Calculated properties

HSE06 on r2SCAN geometries run on amorphous In-Ga-Zn-O (In:Ga:Zn = 1:3:2), Zn atom (bonded to 4 O; 3.07 Å from the defect) at interstitial H (charge -1; as H on metal; nearest metals Zn at 1.7 Å, Zn at 1.7 Å, Zn at 2.4 Å, Zn at 3.1 Å and In at 3.1 Å) (remark: such values missed their lab check; a learned potential made the glass; usually not the lowest form at this charge) finished: zinc-67 quadrupolar coupling C_Q = 20.5 MHz
HSE06 (partly with r2SCAN force constants) + T-matrix and Boltzmann transport run on corundum-type Ga2O3, molybdenum-on-gallium substitution, charge state +3, free-carrier scattering neglected, defect concentration 1 × 10²⁰ cm⁻³, T = 300 K, RTA (remark: the same calculation in r2SCAN missed its lab check on dopants that give free carriers; the defect's scattering is probably a little low; the change in the bonds probably reaches beyond the atoms calculated) finished: ν at 50% cumulative κL = 2.4 THz, phonon mean free path Λ corresponding to a normalized cumulative thermal conductivity of 50% = 57 nm
HSE06-D3(BJ)//r2SCAN+rVV10 run on amorphous Si3N4 with 4.3×10¹⁴ cm⁻² NH2 and 4.3×10¹⁴ cm⁻² NH, reaction N-H* + MoCp2H2 → N-MoH(C5H5)2* + H2 (MoCp2H2 = bis(cyclopentadienyl)dihydridomolybdenum) at a full inhibitor layer of acetylacetone (enol) (bound by Hacac + NH2* → C5H7O2* + NH3; 3.4 per nm²), less one molecule per cell,, cell footprint 1.16 nm² (remark: not checked against measurements; a spectator ligand has slipped on or left its metal; an unconfirmed saddle; its edge-sharing tetrahedra may be unusually reactive; one patch of a glass that a learned potential made; the slab has a lower form) finished: apparent barrier (transition state vs. separated reactants) = 2.77 eV, activation energy Ea referenced to the adsorbed state = 3.54 eV, ΔETS = ETS(with inhibitor) − ETS(without inhibitor), best site on each surface = 0.95 eV
r2SCAN+rVV10 run on Cd-doped tetragonal (P42/nmc) Hf0.5Zr0.5O2 with Cd on 9.38% of cation sites and compensating vacancies on 4.69% of O sites, fully relaxed Zr15Hf14Cd3O61 supercell, one special quasi-random structure (remark: the tetragonal cell is distorted, and is tetragonal only on average; the cell is held, and may deform if free) finished: effective polar-mode frequency = 226 cm^-1
rev-vdW-DF2//r2SCAN+rVV10 run on NiCl2(10-14), reaction Ni(HCOO)2* → Ni vacancy + Ni(HCOO)2(g) at a top Ni atom (originally bonded to 5 Cl), simulation cell with a 1.44 nm² cross-section parallel to the surface (remark: not checked against measurements; another spin state is close in energy) finished: energy cost of releasing the etch product from the surface into the gas phase = 2.45 eV
a collision-limit estimate on ωB97M(2)//PBE0-D3(BJ) run on gas-phase reaction YCl2(OH) → YCl2 + OH (remark: not checked against measurements) finished: log₁₀ of the upper-bound high-pressure-limit rate coefficient in s⁻¹ at 200 °C = -41.7, log₁₀ of the upper-bound high-pressure-limit rate coefficient in s⁻¹ at 300 °C = -31.4, log₁₀ of the upper-bound high-pressure-limit rate coefficient in s⁻¹ at 400 °C = -24.2
DFT-r2SCAN run on amorphous In-Ga-Zn-O (In:Ga:Zn = 5:1:6), Zn atom (bonded to 4 O; 3.00 Å from the defect) at interstitial H (charge +1; as a hydroxyl; nearest metals Zn at 2.2 Å, Zn at 2.3 Å, Zn at 2.4 Å, In at 2.8 Å and In at 2.9 Å) (remark: not checked against measurements; a learned potential made the glass; without the cell's charged background, about 0.2 eV higher per unit of positive charge; with the core hole its sign may differ) finished: Zn 1s binding energy shift without final-state effects, relative to the Zn average in the defect-free film = 0.19 eV, Zn 1s BE shift (initial state only, same atom, defective minus pristine) = 0.20 eV
rev-vdW-DF2 run on interstitial H atom just below the stepped (321) surface of molybdenum, weakest-bound of 8 H_ads per cell (14.4 nm⁻²) taken to its lowest-energy site with depth between 2.15 and 4.3 Å, the rest remaining H_ads (remark: this method missed its lab check on pure metals) finished: E − E(H on surface) = 1.06 eV
ωB97M-V//ωB97X-D3(BJ) run on gas-phase dissociative electron attachment e⁻ + TiCl3(NEtMe) → TiCl2(NEtMe)⁻ + Cl (remark: not checked against measurements) finished: 0 K thermochemical limit for the reaction = 2.66 eV
r2SCAN + harmonic transition-state theory run on a-HfO2/a-InGa3Zn2O8 interface with a nearby oxygen vacancy, 0.2 Å into the amorphous HfO2 from interface 1, total charge +2, reaction: H in the O vacancy + H on a nearby anion → the vacancy + H2 (remark: one path at one site in one model; the reactants have a lower arrangement; only H's modes are counted; no tunnelling; not checked against measurements) finished: KIE (kH/kD) of the forward reaction at 125 °C = 2.5, KIE (kH/kD) of the forward reaction at 400 °C = 1.9
optB88-vdW//r2SCAN+rVV10 run on amorphous SiO2 with 4.1 OH/nm², tetraisopropoxohafnium adsorbed on a full inhibitor layer of bis(dimethylamino)dimethylsilane (bound by SiMe2(NMe2)2 + H* → SiC4H12N* + C2H7N; 2.1 per nm²), less one molecule per cell,, cell footprint 1.45 nm² (remark: not checked against measurements; crowded by its periodic images; one patch of a glass that a learned potential made; the reference layer relaxed to a lower form; the slab has a lower form) finished: energy of molecular adsorption, with negative values meaning bound = -1.63 eV
rev-vdW-DF2 run on GaN(10-10) slab with a single H adsorbed on every top-layer N and a single NH2 on every top-layer Ga, band of the N-H stretch of weakly hydrogen-bonded NH bonded to three Ga (6 modes per cell), cell covering 1.0 square nanometres (remark: not checked against measurements) finished: infrared intensity I⊥ (per cell, field perpendicular to the surface plane) = 59 km/mol
rev-vdW-DF2 run on solid Sc(iPr-guan)3, molecular crystal, space group P-1, 2 formula units per primitive cell finished: mean Sc-N bond length = 2.232 angstrom, closest approach of hydrogen atoms in different molecules = 2.12 angstrom, minimum intermolecular C–H distance = 2.78 angstrom, closest approach of carbon atoms in different molecules = 3.61 angstrom
DFT-r2SCAN run on wurtzite GaN with Ge on 18.8% of the cation sites and compensating vacancies on 6.25% of the cation sites, stress-free, one quasi-random Ga36Ge9N48 cell, uniform polarization reversal through the layered hexagonal structure (remark: not checked against measurements) finished: energy barrier for polarization reversal = 403.5 meV per formula unit, energy difference between the reversed and initial states at fixed dopant positions = 8.0 meV per formula unit, ½ΔP on switching, c-axis component = 134.9 μC/cm2
HSE06 on r2SCAN geometries run on amorphous In-Ga-Zn-O (In:Ga:Zn = 1:1:4), Ga atom (neighbours O at 1.79, 1.82 and 1.87 Å; H at 1.77 Å; nearest metal In at 3.18 Å; 1.77 Å from the defect) at an O vacancy holding two H (charge +2; as one H on metal and a hydroxyl; the missing O was bonded to 2 Ga and 1 Zn; nearest metals Ga at 1.8 Å, Zn at 1.9 Å, Ga at 2.0 Å, Ga at 3.2 Å and Ga at 3.4 Å) (remark: such values missed their lab check; a learned potential made the glass) finished: ⁷¹Ga quadrupole coupling constant (C_Q) = 24.2 MHz, EFG tensor asymmetry = 0.67
DD-RSH-CAM run on monoclinic ZrO2, cerium-on-zirconium substitution finished: distance between Ce and its nearest neighbor O in the -2 charge state = 2.23 angstrom, off-center distance of the Ce dopant, charge state -2 = 0.10 angstrom